Computed values

1. HfPt₂Y [P4/mmm]: MS2 (remark: doubtful: it includes the strain energy of another functional's geometry) E_f -1.05 eV/atom
2. CuGeIn₂O₅ [P3m1]: DFT (LDA) (remark: doubtful: it includes the strain energy of another functional's geometry) E_f -1.30 eV/atom
3. AsBr₂SbSr₄ [P2₁/m]: DFT (PBEsol) E_f -1.57 eV/atom
4. Ba₂O₉SnZr₃ [P4/mmm]: LAK (remark: doubtful: it includes the strain energy of another functional's geometry) E_f -3.29 eV/atom
5. KHTeO3 [P-1]: SCAN (remark: doubtful: it includes the strain energy of another functional's geometry) E_f -1.43 eV/atom
6. MnPd₉V₂ [P4/mmm]: PET-OMat-S (machine-learned potential) E_f -0.26 eV/atom
7. AuCu₅ [Pmmn]: DFT (PBEsol) E_f -0.01 eV/atom
8. NbSeSi [P4/nmm]: mBEEF (remark: doubtful: it includes the strain energy of another functional's geometry) E_f -0.61 eV/atom
9. BaO₆RuTi [P-31m]: DFT (r2SCAN) E_f -2.23 eV/atom
10. ordered In₀.₅Al₀.₅P₀.₅As₀.₅ [I4₁md]: MS-PBEl E_f -0.10 eV/atom
11. CoPdSi₄ [R-3m]: hybrid DFT (HSE06) (remark: doubtful: it includes the strain energy of another functional's geometry) E_f -0.30 eV/atom
12. Ba₅O₁₅Sb₃Ta [P3m1]: DFT (r2SCAN) E_f -2.59 eV/atom
13. Ge₂PtSr [R-3m]: vdW-DF3-opt1 E_f -0.73 eV/atom
14. As₄B₈N₃Sb [P3m1]: DFT (r2SCAN) E_f 0.29 eV/atom
15. LiZr4In [Cmmm]: DFT (PBEsol) E_f -0.12 eV/atom
16. RuSc₆Se₂ [P-62m]: DFT (r2SCAN) E_f -0.94 eV/atom